First-principles data

## monoclinic K4Fe4(PO4)5 [Cc, no. 9]
r²SCAN+U results
density: 3.14 g/cm^3
energy above the lowest-energy combination of other phases: 0 meV/atom